Simulation summary

When Cd at the C position (Cd_C) in zincblende SiC (net charge +4 e) is calculated with GGA-PBEsol (remark: from a small supercell, whose images affect the defect strongly), the on-site force constant of Cd (in any direction) is 9.9 eV/Å².